{"formula": "GdSc4Fe5", "sg": "P4/m, #83", "xc": "DFT (r2SCAN)", "net magnetic moment [μB/atom]": 0.0}
{"formula": "W3Ru3Cd", "sg": "Pm, #6", "xc": "DFT (r2SCAN)", "net magnetic moment [μB/atom]": 0.0}
{"formula": "Fe2ScSbS5", "sg": "P-1, #2", "xc": "r2SCAN+rVV10", "net magnetic moment [μB/atom]": 0.0}
{"formula": "Cr2InAs3", "sg": "Pmn2_1, #31", "xc": "r2SCAN+rVV10", "net magnetic moment [μB/atom]": 0.0}
{"formula": "Ti5W3In2", "sg": "P6_3/mmc, #194", "xc": "DFT (r2SCAN)", "net magnetic moment [μB/atom]": 0.0}
{"formula": "Sc2Ta2N", "sg": "R-3m, #166", "xc": "DFT (r2SCAN)", "net magnetic moment [μB/atom]": 0.0}
{"formula": "SrMn(CO3)2", "sg": "R-3c, #167", "xc": "r2SCAN+U", "net magnetic moment [μB/atom]": 0.0}
{"formula": "NiFeO2(OH)2", "sg": "Cc, #9", "xc": "r2SCAN+U", "net magnetic moment [μB/atom]": 0.1}
{"formula": "ReRhP2", "sg": "P2_1/m, #11", "xc": "r2SCAN+rVV10", "net magnetic moment [μB/atom]": 0.0}
{"formula": "TiCu4As2P2", "sg": "I4/mmm", "xc": "r2SCAN+rVV10", "remark": "the magnetic order is undecided", "net magnetic moment [μB/atom]": 0.0}
{"formula": "Co7Ni", "sg": "Fm-3m", "xc": "DFT (r2SCAN)", "net magnetic moment [μB/atom]": 1.7}
{"formula": "Y4O5", "sg": "P-43m, #215", "xc": "DFT (r2SCAN)", "net magnetic moment [μB/atom]": 0.2}
{"formula": "Li2BaMn4N4", "sg": "I4/mmm, #139", "xc": "DFT (r2SCAN)", "net magnetic moment [μB/atom]": 0.0}
{"formula": "perovskite InCrO3", "xc": "r2SCAN+U", "net magnetic moment [μB/atom]": 0.0}
{"formula": "PaSn", "sg": "Immm, #71", "xc": "r2SCAN+rVV10", "net magnetic moment [μB/atom]": 0.0}
{"formula": "LaTa2NbN6", "sg": "P2_12_12_1, #19", "xc": "DFT (r2SCAN)", "net magnetic moment [μB/atom]": 0.0}